Compound & Symmetry & Case & Functional & Remark & net unpaired spin inside the atomic Voronoi polyhedron [electrons] \\
\hline
polar orthorhombic hafnium oxide & Pca2$_{1}$ & Zr–Ti complex (Zr$_\text{Hf}$–Ti$_\text{Hf}$), charge -1, spin 1/2, about C1 symmetry, nucleus: Hf with 7 O at 2.05 to 2.29 Å, 3.37 Å from the atom with the most spin & r2SCAN on HSE06 geometries & the electron may be partly the host's own & 0.003 \\
4H-SiC & P63mc & B on Si's site next to S on C's site, 4H polytype, charge 0, spin 1/2, on the hexagonal site of C and the hexagonal site of Si, about Cs symmetry, nucleus: Si with 4 C at 1.88 to 1.90 Å, 2.83 Å from the atom with the most spin & DD-PBE0 on HSE06 geometries & the cell is far too small for this state; sensitive to the k-mesh & 0.044 \\